{"compound": "TiNiSi4", "space_group": "R-3m", "system": "(11-20) surface, 5.5 Å film", "method": "DFT (PBEsol)", "work function [eV]": 4.69}
{"compound": "Sn2SSe3", "space_group": "Cm", "system": "sheet, 2 layers", "method": "PBE+D3(BJ)", "remark": "doubtful", "electron affinity [eV]": 5.19}